{"formula": "CaFeO3", "sg": "Pnma", "case": "(100) surface, 5.3 Å film", "xc": "PBEsol+DMFT", "largest persistent d-electron local moment in the paramagnet [Bohr magnetons]": 3.746, "maximum equal-time d-shell moment [Bohr magnetons]": 3.877}
{"formula": "Ba2LaO6Ru", "sg": "R-3", "case": "point defect Pt_Ru, site fraction 1/4", "xc": "PBEsol+DMFT", "remark": "not the ground state", "largest persistent d-electron local moment in the paramagnet [Bohr magnetons]": 2.345, "maximum equal-time d-shell moment [Bohr magnetons]": 2.670}
{"formula": "ZrTaSe2Te2", "sg": "P-3m1", "case": "Nb substituting for Ta, 25% Nb", "xc": "PBEsol+DMFT", "largest persistent d-electron local moment in the paramagnet [Bohr magnetons]": 0.304, "maximum equal-time d-shell moment [Bohr magnetons]": 1.793}
{"formula": "B2 CoTi", "sg": "Pm-3m", "case": "point defect Ag_Ti, doped with 6.25% silver", "xc": "PBEsol+DMFT", "largest persistent d-electron local moment in the paramagnet [Bohr magnetons]": 0.534, "maximum equal-time d-shell moment [Bohr magnetons]": 1.624}
{"formula": "CoMnZn2", "sg": "P4mm", "xc": "PBEsol+DMFT", "largest persistent d-electron local moment in the paramagnet [Bohr magnetons]": 3.019, "maximum equal-time d-shell moment [Bohr magnetons]": 3.305}
{"formula": "PbRh3", "sg": "Fmmm", "xc": "PBEsol+DMFT", "largest persistent d-electron local moment in the paramagnet [Bohr magnetons]": 0.254, "maximum equal-time d-shell moment [Bohr magnetons]": 1.265, "mass enhancement factor": 1.283}
{"formula": "CrGa2Ir", "sg": "Fm-3m", "case": "point defect Rh_Ir, site fraction 1/8", "xc": "PBEsol+DMFT", "largest persistent d-electron local moment in the paramagnet [Bohr magnetons]": 3.112, "maximum equal-time d-shell moment [Bohr magnetons]": 3.420}
{"formula": "BaLaO6Ti2", "sg": "P4/mmm", "xc": "PBEsol+DMFT", "largest persistent d-electron local moment in the paramagnet [Bohr magnetons]": 0.190, "maximum equal-time d-shell moment [Bohr magnetons]": 1.257}
{"formula": "CoMnO3", "sg": "R-3", "xc": "PBEsol+DMFT", "largest persistent d-electron local moment in the paramagnet [Bohr magnetons]": 2.955, "maximum equal-time d-shell moment [Bohr magnetons]": 3.133}
{"formula": "Co7Ga", "sg": "Fm-3m", "case": "point defect Sn_Ga, site fraction 1/4", "xc": "PBEsol+DMFT", "largest persistent d-electron local moment in the paramagnet [Bohr magnetons]": 0.841, "maximum equal-time d-shell moment [Bohr magnetons]": 1.655}
{"formula": "L12 Fe3Ge", "case": "point defect Ir_Ge, site fraction 1/8", "xc": "PBEsol+DMFT", "largest persistent d-electron local moment in the paramagnet [Bohr magnetons]": 1.553, "maximum equal-time d-shell moment [Bohr magnetons]": 2.201}
{"formula": "Ag2Co5Ni", "sg": "Cm", "case": "neutral point defect V_Co (site 1 of 5), simulation box of 24 atoms", "xc": "PBEsol+DMFT", "largest persistent d-electron local moment in the paramagnet [Bohr magnetons]": 1.353, "maximum equal-time d-shell moment [Bohr magnetons]": 1.776}